Compound; System; Functional; Remark; Result
tetragonal PbTiO₃(001) film (space group P4mm) between two short-circuited SrO-terminated SrRuO₃(001) electrodes; 13 cation planes thick, ending in TiO2, cubic perovskite SrRuO3 strained to fit the film, abrupt single-domain model, polarity named as it started, planes counted from the interface that the polarization points away from; r2SCAN+rVV10; "not checked against measurements; the film lost most of its polarization as it relaxed"; "out-of-plane polar cation-anion offset in cation plane 1 0.08 Å; out-of-plane polar cation-anion offset in cation plane 2 0.07 Å; out-of-plane polar cation-anion offset in cation plane 3 0.07 Å; out-of-plane polar cation-anion offset in cation plane 4 0.07 Å; out-of-plane polar cation-anion offset in cation plane 5 0.07 Å; out-of-plane polar cation-anion offset in cation plane 6 0.07 Å"
AlMe3 adsorbed on 4H-SiC(0001), with one OH on each top Si atom; coverage 1.02 per nm², intact; rev-vdW-DF2//r2SCAN+rVV10; "not checked against measurements; an idealized termination; counts from the monomer, though the vapour can be largely dimers"; adsorption energy (negative if bound) -0.64 eV